Simulation summary

CuPt-ordered InGaSb2 (space group R3m, No. 160), (11-20) surface plane, film thickness 11.4 Å; r2SCAN meta-GGA; ionization potential 4.73 eV
BiSbTe3, 2D slab; HSE06 hybrid DFT; ionization potential 5.33 eV
chalcopyrite Ga2PAs, (110) surface plane, film thickness 5.9 Å; GGA-PBEsol; ionization potential 5.18 eV
MgCdZnO3 (magnesium cadmium zinc oxide) (space group Cm, No. 8), (010) surface plane, film thickness 5.0 Å; GGA-PBE; ionization potential 5.47 eV
Cd2HgS2Se (space group P3m1), (11-20) surface, 6.4 Å film; HSE06@PBE; ionization potential 6.34 eV
CdZnS2 (cadmium zinc sulfide) (space group P3m1, No. 156), (11-20) surface plane, film thickness 8.0 Å; AM05; ionization potential 6.14 eV
Ge2IBr3, 2D slab; GGA-PBEsol; ionization potential 6.09 eV
SnPtS4 (tin platinum sulfide) (space group Imma, No. 74), (110) surface plane, film thickness 7.6 Å; GGA-PBE; ionization potential 5.74 eV
2H-SiC, (11-20) surface plane, H-terminated 6.2 Å slab; GGA-PBEsol; ionization potential 5.27 eV
LuOBiS2 (space group P4/nmm), sheet, 1 layer; r2SCAN+rVV10; ionization potential 4.92 eV
YScInN3, (010) film, about 7 Å thick (on the ordered crystal's own axes), with Al for the outermost Y; SCAN; ionization potential 4.87 eV
CaMnO3 (calcium manganese oxide) (space group Pnma, No. 62), (100) surface plane, film thickness 10.7 Å; r2SCAN meta-GGA (remark: not the ground state); ionization potential 6.09 eV
Ga2AlNP2 (space group Imm2), (100) surface, 3.6 Å film; HSE06@PBE; ionization potential 5.72 eV
SrCdF4 (space group R-3m), (11-20) surface, 4.0 Å film; HSE06@PBE; ionization potential 8.82 eV
Sn2SiGe (space group Imm2, No. 44), (110) surface plane, H-terminated 8.3 Å slab; GGA-PBE; ionization potential 4.91 eV
SnSe2, neutral Sn-on-Se antisite in a sheet, under +1.5% of biaxial strain in its plane, 36-atom cell; HSE06 hybrid DFT (remark: doubtful); ionization potential 5.65 eV
zinc-blende GaAs (space group F-43m), (110) surface, 6.0 Å film; WC; ionization potential 5.05 eV [expt.: ionisation energy 5.5 eV (zinc blende, single crystal, (110) face, cleaved in UHV)]
Al2PAs (space group R3m, No. 160), (11-20) surface plane, film thickness 7.9 Å; r2SCAN meta-GGA; ionization potential 5.84 eV
3R-MoSSe (space group R3m, No. 160), 2D slab, 2 ML; PBE+D3(BJ) (remark: doubtful); ionization potential 5.78 eV
Mg2AsI (space group R3m, No. 160), (11-20) surface plane, film thickness 11.0 Å; HSE06@PBE; ionization potential 5.39 eV
WMoS2Te2 (space group Cm, No. 8), 2D slab, 2 ML; HSE06@PBE; ionization potential 5.14 eV
ZnSiN2 (space group P3m1, No. 156), (11-20) surface plane, film thickness 6.1 Å; HSEsol; ionization potential 6.18 eV
KH (space group Fm-3m), (110) surface, 4.0 Å film; GGA-PBEsol; ionization potential 3.49 eV
B2NP, slab model of the (11-20) surface, ~7 Å thick, indexed on the ordered crystal's axes; GGA-PBEsol; ionization potential 5.02 eV